Calculated properties

| Compound | Functional | VBM of the film relative to the substrate [eV] | CBM of the film relative to the substrate [eV] |
|---|---|---|---|
| Amm2 BaTiO3(100) on P63/mmc MoSe2(0001), fit 2 | r²SCAN+rVV10 with HSE06 band edges | -1.80 | 0.314 |
| Fm-3m GeTe(100) deposited on P4_2/nmc ZrO2(001) | r²SCAN+rVV10 with HSE06 band edges | 4.72 | -0.687 |
| P6_3/mmc YCuO2(11-22) deposited on F-43m InAs(100) | r²SCAN+rVV10 with HSE06 band edges | -1.73 | 1.91 |
| I4/mmm Th2N2Te(102) deposited on Pm-3m SrTiO3(100) | r²SCAN+rVV10 with HSE06 band edges | 2.50 | 1.22 |
| Fm-3m GeTe(110) deposited on R-3c AlF3(10-14) | r²SCAN+rVV10 with HSE06 band edges | 7.81 | -2.65 |
| Fm-3m BaTe(100) deposited on P-1 HfZrO4(101) [baddeleyite (-101)], fit 2 | r²SCAN+rVV10 with HSE06 band edges | 2.65 | -0.671 |
| Fm-3m CaF2(111) deposited on R-3m GeSb2Te4(0001) | r²SCAN+rVV10 with HSE06 band edges | -5.53 | 3.73 |
| P63/mmc BN(0001) on Fm-3m PbS(100) | r²SCAN+rVV10 with HSE06 band edges | -2.28 | 2.80 |
| F-43m ZnSe(110) deposited on P-4m2 AlInP2(100) [zincblende (110)] | r²SCAN+rVV10 with HSE06 band edges | -0.358 | -0.204 |
| P4_2/mnm GeO2(100) deposited on Pnma LaYO3(100) | r²SCAN+rVV10 with HSE06 band edges | -0.280 | -2.89 |
| R-3c Ba3W2O9(01-12) on F-43m ZnTe(110) | r²SCAN+rVV10 with HSE06 band edges | -2.90 | -0.0118 |
| Pbca HfO2(010) on P42/nmc ZrO2(001) | r²SCAN+rVV10 with HSE06 band edges | 0.225 | 0.542 |